Calculated properties

r2SCAN+rVV10 run on orthorhombic MgO₂Rb₂ (Ibam) finished: atomic volume = 18.6 Å^3/atom